Computed values

1. Pt5AgP (space group P4/mmm): rSCAN N(E) within ~0.2 eV of E_F 0.689 states/eV per atom
2. Co₂Lu₂Mn (space group Immm): DFT-PBEsol N(E) within ~0.2 eV of E_F 0.990 states/eV per atom, spin polarisation near the Fermi level -7.18 %, polycrystalline shear modulus in the Voigt-Reuss-Hill approximation 41.38 GPa, VRH Young's modulus 110.3 GPa, max. atomic spin moment m_s 2.101 μB, isotropic Poisson ratio (VRH) 0.333
3. Al₃CuNi₂ (space group Cmmm), at 20 GPa: DFT-PBEsol N(E) within ~0.2 eV of E_F 0.246 states/eV per atom
4. AuSb₂Sn (space group Cmmm): TM N(E) within ~0.2 eV of E_F 0.445 states/eV per atom, mean Fermi velocity ⟨v_F⟩ 9.374 10⁵ m/s
5. Al₃Ca₃PtSn₂ (space group P-62m): WC (remark: doubtful: the average over energy may be far from the value at the Fermi level itself, and can even change the other way) N(E) within ~0.2 eV of E_F 0.367 states/eV per atom
6. TiAl3-type InPd₃, at 7.5 GPa: SCAN N(E) within ~0.2 eV of E_F 0.371 states/eV per atom, mean Fermi velocity ⟨v_F⟩ 7.023 10⁵ m/s
7. Ag₂BaSi₂ (space group I4/mmm): rev-vdW-DF2 N(E) within ~0.2 eV of E_F 0.358 states/eV per atom
8. PdAl4Si (space group R-3m): DFT-PBEsol N(E) within ~0.2 eV of E_F 0.320 states/eV per atom
9. AuLaSb₂ (space group P4/nmm), in the LaCoSb₂ lattice: DFT (r2SCAN) N(E) within ~0.2 eV of E_F 0.330 states/eV per atom
10. VHf2WC4 (space group Pmmm): HSE12s N(E) within ~0.2 eV of E_F 0.340 states/eV per atom
11. Au₃PbSr₂ (space group R-3m), in the Sr₂Au₃Ge lattice: r2SCAN-L (remark: doubtful) N(E) within ~0.2 eV of E_F 0.401 states/eV per atom
12. C₂V (space group P6/mmm), in the VB₂ lattice: GW (G0W0 from PBEsol) N(E) within ~0.2 eV of E_F 0.658 states/eV per atom